formula & symmetry & system & functional & electron affinity (EA) [eV] \\
\hline
Pb$_5$CdS$_6$ & C2/m & (100) slab, slab thickness = 10.1 Å & EV93 & 3.67 \\